Calculated properties

trigonal MgZnSnF6 [#149], valence-band holes
functional: r²SCAN + SOC
Seebeck coefficient at 600 K and a carrier concentration of 1e+18 cm⁻³: 680 μV/K
Seebeck coefficient at 600 K and a carrier concentration of 1e+19 cm⁻³: 482 μV/K
Seebeck coefficient at 600 K and a carrier concentration of 1e+20 cm⁻³: 288 μV/K
Seebeck coefficient at 600 K and a carrier concentration of 1e+21 cm⁻³: 126 μV/K

orthorhombic Rb2PtTe2 [#71], conduction electrons
functional: r²SCAN + SOC
remark: The undoped crystal's own electrons and holes change the coefficient by 10 μV/K or more up to 10¹⁸ per cm³ at 900 K, and the second set's often at heavier doping and lower temperature too. Those values hang on the gap, and on giving electrons and holes the same relaxation time. r2SCAN usually makes a gap too narrow. HSE06 gives these bands a gap of 1.57 eV
Seebeck coefficient at 600 K and a carrier concentration of 1e+18 cm⁻³: -654 μV/K
Seebeck coefficient at 600 K and a carrier concentration of 1e+19 cm⁻³: -456 μV/K
Seebeck coefficient at 600 K and a carrier concentration of 1e+20 cm⁻³: -259 μV/K
Seebeck coefficient at 600 K and a carrier concentration of 1e+21 cm⁻³: -78 μV/K

trigonal LaSnSbO6 [#149], conduction electrons
functional: HSE06 + SOC
Seebeck coefficient at 600 K and a carrier concentration of 1e+18 cm⁻³: -477 μV/K
Seebeck coefficient at 600 K and a carrier concentration of 1e+19 cm⁻³: -282 μV/K
Seebeck coefficient at 600 K and a carrier concentration of 1e+20 cm⁻³: -113 μV/K

Mg3HgTe4 [P-43m], holes
functional: HSE06 + SOC
Seebeck coefficient at 600 K and a carrier concentration of 1e+18 cm⁻³: 613 μV/K
Seebeck coefficient at 600 K and a carrier concentration of 1e+19 cm⁻³: 415 μV/K
Seebeck coefficient at 600 K and a carrier concentration of 1e+20 cm⁻³: 225 μV/K
Seebeck coefficient at 600 K and a carrier concentration of 1e+21 cm⁻³: 85 μV/K

tetragonal Ba3Hf2Se7 [#139], conduction electrons
functional: HSE06 + SOC
Seebeck coefficient at 600 K and a carrier concentration of 1e+18 cm⁻³: -488 μV/K
Seebeck coefficient at 600 K and a carrier concentration of 1e+19 cm⁻³: -292 μV/K
Seebeck coefficient at 600 K and a carrier concentration of 1e+20 cm⁻³: -116 μV/K

NaLa2TaO6 [P21/c], holes
functional: r²SCAN + SOC
Seebeck coefficient at 600 K and a carrier concentration of 1e+18 cm⁻³: 812 μV/K
Seebeck coefficient at 600 K and a carrier concentration of 1e+19 cm⁻³: 614 μV/K
Seebeck coefficient at 600 K and a carrier concentration of 1e+20 cm⁻³: 415 μV/K
Seebeck coefficient at 600 K and a carrier concentration of 1e+21 cm⁻³: 216 μV/K

I-Cu2WSe4, conduction electrons
functional: HSE06 + SOC
Seebeck coefficient at 600 K and a carrier concentration of 1e+18 cm⁻³: -762 μV/K
Seebeck coefficient at 600 K and a carrier concentration of 1e+19 cm⁻³: -564 μV/K
Seebeck coefficient at 600 K and a carrier concentration of 1e+20 cm⁻³: -368 μV/K
Seebeck coefficient at 600 K and a carrier concentration of 1e+21 cm⁻³: -187 μV/K

monoclinic SrSn2F6 [#15], conduction electrons
functional: HSE06 + SOC
Seebeck coefficient at 600 K and a carrier concentration of 1e+18 cm⁻³: -696 μV/K
Seebeck coefficient at 600 K and a carrier concentration of 1e+19 cm⁻³: -498 μV/K
Seebeck coefficient at 600 K and a carrier concentration of 1e+20 cm⁻³: -302 μV/K
Seebeck coefficient at 600 K and a carrier concentration of 1e+21 cm⁻³: -118 μV/K

monoclinic SrBi2F8 [#12], conduction electrons
functional: r²SCAN + SOC
Seebeck coefficient at 600 K and a carrier concentration of 1e+18 cm⁻³: -784 μV/K
Seebeck coefficient at 600 K and a carrier concentration of 1e+19 cm⁻³: -585 μV/K
Seebeck coefficient at 600 K and a carrier concentration of 1e+20 cm⁻³: -387 μV/K
Seebeck coefficient at 600 K and a carrier concentration of 1e+21 cm⁻³: -188 μV/K

rhombohedral AgBi2RhO6 [#146], conduction electrons
functional: r²SCAN + SOC
remark: The undoped crystal's own electrons and holes change the coefficient by 10 μV/K or more up to 10¹⁹ per cm³ at 300 K, up to 10²⁰ at 600 K and up to 10²⁰ at 900 K, and the second set's often at heavier doping and lower temperature too. Those values hang on the gap, and on giving electrons and holes the same relaxation time. r2SCAN usually makes a gap too narrow. HSE06 gives these bands a gap of 0.86 eV
Seebeck coefficient at 600 K and a carrier concentration of 1e+18 cm⁻³: -117 μV/K
Seebeck coefficient at 600 K and a carrier concentration of 1e+19 cm⁻³: -143 μV/K
Seebeck coefficient at 600 K and a carrier concentration of 1e+20 cm⁻³: -232 μV/K
Seebeck coefficient at 600 K and a carrier concentration of 1e+21 cm⁻³: -110 μV/K

MgCdGe2As4 [I-4], holes
functional: HSE06 + SOC
Seebeck coefficient at 600 K and a carrier concentration of 1e+18 cm⁻³: 541 μV/K
Seebeck coefficient at 600 K and a carrier concentration of 1e+19 cm⁻³: 350 μV/K
Seebeck coefficient at 600 K and a carrier concentration of 1e+20 cm⁻³: 190 μV/K
Seebeck coefficient at 600 K and a carrier concentration of 1e+21 cm⁻³: 79 μV/K

orthorhombic Hg2TeO3 [#28], conduction electrons
functional: r²SCAN + SOC
Seebeck coefficient at 600 K and a carrier concentration of 1e+18 cm⁻³: -553 μV/K
Seebeck coefficient at 600 K and a carrier concentration of 1e+19 cm⁻³: -358 μV/K
Seebeck coefficient at 600 K and a carrier concentration of 1e+20 cm⁻³: -188 μV/K
Seebeck coefficient at 600 K and a carrier concentration of 1e+21 cm⁻³: -103 μV/K

monoclinic Rb2SiS3 [#12], conduction electrons
functional: r²SCAN + SOC
Seebeck coefficient at 600 K and a carrier concentration of 1e+18 cm⁻³: -601 μV/K
Seebeck coefficient at 600 K and a carrier concentration of 1e+19 cm⁻³: -403 μV/K
Seebeck coefficient at 600 K and a carrier concentration of 1e+20 cm⁻³: -213 μV/K
Seebeck coefficient at 600 K and a carrier concentration of 1e+21 cm⁻³: -62 μV/K

reidite (ZrSiO4) [#88], valence-band holes
functional: HSE06 + SOC
Seebeck coefficient at 600 K and a carrier concentration of 1e+18 cm⁻³: 798 μV/K
Seebeck coefficient at 600 K and a carrier concentration of 1e+19 cm⁻³: 600 μV/K
Seebeck coefficient at 600 K and a carrier concentration of 1e+20 cm⁻³: 403 μV/K
Seebeck coefficient at 600 K and a carrier concentration of 1e+21 cm⁻³: 212 μV/K

monoclinic Ge(SO3)2 [#14], conduction electrons
functional: HSE06 + SOC
Seebeck coefficient at 600 K and a carrier concentration of 1e+18 cm⁻³: -522 μV/K
Seebeck coefficient at 600 K and a carrier concentration of 1e+19 cm⁻³: -325 μV/K
Seebeck coefficient at 600 K and a carrier concentration of 1e+20 cm⁻³: -145 μV/K

monoclinic GeSeS [#14], valence-band holes
functional: HSE06 + SOC
Seebeck coefficient at 600 K and a carrier concentration of 1e+18 cm⁻³: 694 μV/K
Seebeck coefficient at 600 K and a carrier concentration of 1e+19 cm⁻³: 497 μV/K
Seebeck coefficient at 600 K and a carrier concentration of 1e+20 cm⁻³: 313 μV/K
Seebeck coefficient at 600 K and a carrier concentration of 1e+21 cm⁻³: 162 μV/K

orthorhombic YSi3N5 [#19], conduction electrons
functional: r²SCAN + SOC
Seebeck coefficient at 600 K and a carrier concentration of 1e+18 cm⁻³: -782 μV/K
Seebeck coefficient at 600 K and a carrier concentration of 1e+19 cm⁻³: -584 μV/K
Seebeck coefficient at 600 K and a carrier concentration of 1e+20 cm⁻³: -386 μV/K
Seebeck coefficient at 600 K and a carrier concentration of 1e+21 cm⁻³: -189 μV/K

SrYAuTe3 [P21/m], holes
functional: r²SCAN + SOC
remark: The undoped crystal's own electrons and holes change the coefficient by 10 μV/K or more up to 10¹⁸ per cm³ at 600 K and up to 10¹⁹ at 900 K, and the second set's often at heavier doping and lower temperature too. Those values hang on the gap, and on giving electrons and holes the same relaxation time. r2SCAN usually makes a gap too narrow. HSE06 gives these bands a gap of 0.79 eV
Seebeck coefficient at 600 K and a carrier concentration of 1e+18 cm⁻³: 436 μV/K
Seebeck coefficient at 600 K and a carrier concentration of 1e+19 cm⁻³: 312 μV/K
Seebeck coefficient at 600 K and a carrier concentration of 1e+20 cm⁻³: 143 μV/K
Seebeck coefficient at 600 K and a carrier concentration of 1e+21 cm⁻³: 34 μV/K

monoclinic RhAsP [#14], valence-band holes
functional: r²SCAN + SOC
remark: The undoped crystal's own electrons and holes change the coefficient by 10 μV/K or more up to 10¹⁸ per cm³ at 600 K and up to 10¹⁹ at 900 K, and the second set's often at heavier doping and lower temperature too. Those values hang on the gap, and on giving electrons and holes the same relaxation time. r2SCAN usually makes a gap too narrow. HSE06 gives these bands a gap of 0.87 eV
Seebeck coefficient at 600 K and a carrier concentration of 1e+18 cm⁻³: 491 μV/K
Seebeck coefficient at 600 K and a carrier concentration of 1e+19 cm⁻³: 389 μV/K
Seebeck coefficient at 600 K and a carrier concentration of 1e+20 cm⁻³: 208 μV/K
Seebeck coefficient at 600 K and a carrier concentration of 1e+21 cm⁻³: 86 μV/K

alpha-NaFeO2-type SrHfN2, conduction electrons
functional: HSE06 + SOC
Seebeck coefficient at 600 K and a carrier concentration of 1e+18 cm⁻³: -552 μV/K
Seebeck coefficient at 600 K and a carrier concentration of 1e+19 cm⁻³: -355 μV/K
Seebeck coefficient at 600 K and a carrier concentration of 1e+20 cm⁻³: -170 μV/K
Seebeck coefficient at 600 K and a carrier concentration of 1e+21 cm⁻³: -49 μV/K

orthorhombic CsAuS [#63], conduction electrons
functional: HSE06 + SOC
Seebeck coefficient at 600 K and a carrier concentration of 1e+18 cm⁻³: -528 μV/K
Seebeck coefficient at 600 K and a carrier concentration of 1e+19 cm⁻³: -331 μV/K
Seebeck coefficient at 600 K and a carrier concentration of 1e+20 cm⁻³: -148 μV/K
Seebeck coefficient at 600 K and a carrier concentration of 1e+21 cm⁻³: -63 μV/K

monoclinic CuAuSe4 [#11], conduction electrons
functional: r²SCAN + SOC
remark: The undoped crystal's own electrons and holes change the coefficient by 10 μV/K or more up to 10¹⁸ per cm³ at 300 K, up to 10¹⁹ at 600 K and up to 10²⁰ at 900 K, and the second set's often at heavier doping and lower temperature too. Those values hang on the gap, and on giving electrons and holes the same relaxation time. r2SCAN usually makes a gap too narrow. HSE06 gives these bands a gap of 0.52 eV
Seebeck coefficient at 600 K and a carrier concentration of 1e+18 cm⁻³: -55 μV/K
Seebeck coefficient at 600 K and a carrier concentration of 1e+19 cm⁻³: -120 μV/K
Seebeck coefficient at 600 K and a carrier concentration of 1e+20 cm⁻³: -127 μV/K
Seebeck coefficient at 600 K and a carrier concentration of 1e+21 cm⁻³: -57 μV/K

DyTiO3Cl [C2/m], electrons
functional: r²SCAN + SOC
remark: The electrons are so heavy that they may hop rather than move in bands, which the calculation assumes
Seebeck coefficient at 600 K and a carrier concentration of 1e+18 cm⁻³: -776 μV/K
Seebeck coefficient at 600 K and a carrier concentration of 1e+19 cm⁻³: -577 μV/K
Seebeck coefficient at 600 K and a carrier concentration of 1e+20 cm⁻³: -378 μV/K
Seebeck coefficient at 600 K and a carrier concentration of 1e+21 cm⁻³: -177 μV/K

BaAuScSe3 [P21/m], electrons
functional: r²SCAN + SOC
remark: The undoped crystal's own electrons and holes change the coefficient by 10 μV/K or more up to 10¹⁹ per cm³ at 600 K and up to 10¹⁹ at 900 K, and the second set's often at heavier doping and lower temperature too. Those values hang on the gap, and on giving electrons and holes the same relaxation time. r2SCAN usually makes a gap too narrow. HSE06 gives these bands a gap of 0.87 eV
Seebeck coefficient at 600 K and a carrier concentration of 1e+18 cm⁻³: -198 μV/K
Seebeck coefficient at 600 K and a carrier concentration of 1e+19 cm⁻³: -332 μV/K
Seebeck coefficient at 600 K and a carrier concentration of 1e+20 cm⁻³: -156 μV/K
Seebeck coefficient at 600 K and a carrier concentration of 1e+21 cm⁻³: -38 μV/K

Li6TeO6 [R-3], electrons
functional: r²SCAN + SOC
Seebeck coefficient at 600 K and a carrier concentration of 1e+18 cm⁻³: -518 μV/K
Seebeck coefficient at 600 K and a carrier concentration of 1e+19 cm⁻³: -322 μV/K
Seebeck coefficient at 600 K and a carrier concentration of 1e+20 cm⁻³: -143 μV/K

tetragonal HoB2C2 [#127], conduction electrons
functional: r²SCAN + SOC
remark: The undoped crystal's own electrons and holes change the coefficient by 10 μV/K or more up to 10²⁰ per cm³ at 300 K, up to 10²¹ at 600 K and up to 10²¹ at 900 K, and the second set's often at heavier doping and lower temperature too. Those values hang on the overlap, and on giving electrons and holes the same relaxation time. r2SCAN can close a real gap. In the DFT code and without spin-orbit coupling, HSE06 gives these bands no gap
Seebeck coefficient at 600 K and a carrier concentration of 1e+18 cm⁻³: -10 μV/K
Seebeck coefficient at 600 K and a carrier concentration of 1e+19 cm⁻³: -10 μV/K
Seebeck coefficient at 600 K and a carrier concentration of 1e+20 cm⁻³: -10 μV/K
Seebeck coefficient at 600 K and a carrier concentration of 1e+21 cm⁻³: -8 μV/K

Sr3Nb2O8 [R-3m], electrons
functional: HSE06 + SOC
Seebeck coefficient at 600 K and a carrier concentration of 1e+18 cm⁻³: -479 μV/K
Seebeck coefficient at 600 K and a carrier concentration of 1e+19 cm⁻³: -284 μV/K
Seebeck coefficient at 600 K and a carrier concentration of 1e+20 cm⁻³: -117 μV/K

tetragonal Ba3Ga2O6 [#139], conduction electrons
functional: HSE06 + SOC
Seebeck coefficient at 600 K and a carrier concentration of 1e+18 cm⁻³: -496 μV/K
Seebeck coefficient at 600 K and a carrier concentration of 1e+19 cm⁻³: -301 μV/K
Seebeck coefficient at 600 K and a carrier concentration of 1e+20 cm⁻³: -127 μV/K

orthorhombic Sr3Hf2O7 [#68], conduction electrons
functional: r²SCAN + SOC
Seebeck coefficient at 600 K and a carrier concentration of 1e+18 cm⁻³: -657 μV/K
Seebeck coefficient at 600 K and a carrier concentration of 1e+19 cm⁻³: -460 μV/K
Seebeck coefficient at 600 K and a carrier concentration of 1e+20 cm⁻³: -269 μV/K
Seebeck coefficient at 600 K and a carrier concentration of 1e+21 cm⁻³: -112 μV/K

cubic antiperovskite Ca3BiN, valence-band holes
functional: HSE06 + SOC
Seebeck coefficient at 600 K and a carrier concentration of 1e+18 cm⁻³: 406 μV/K
Seebeck coefficient at 600 K and a carrier concentration of 1e+19 cm⁻³: 219 μV/K
Seebeck coefficient at 600 K and a carrier concentration of 1e+20 cm⁻³: 81 μV/K

hexagonal NaSnP [#186], conduction electrons
functional: HSE06 + SOC
Seebeck coefficient at 600 K and a carrier concentration of 1e+18 cm⁻³: -582 μV/K
Seebeck coefficient at 600 K and a carrier concentration of 1e+19 cm⁻³: -385 μV/K
Seebeck coefficient at 600 K and a carrier concentration of 1e+20 cm⁻³: -200 μV/K
Seebeck coefficient at 600 K and a carrier concentration of 1e+21 cm⁻³: -62 μV/K

monoclinic Sn2O3 [#12], conduction electrons
functional: r²SCAN + SOC
Seebeck coefficient at 600 K and a carrier concentration of 1e+18 cm⁻³: -514 μV/K
Seebeck coefficient at 600 K and a carrier concentration of 1e+19 cm⁻³: -318 μV/K
Seebeck coefficient at 600 K and a carrier concentration of 1e+20 cm⁻³: -140 μV/K
Seebeck coefficient at 600 K and a carrier concentration of 1e+21 cm⁻³: -67 μV/K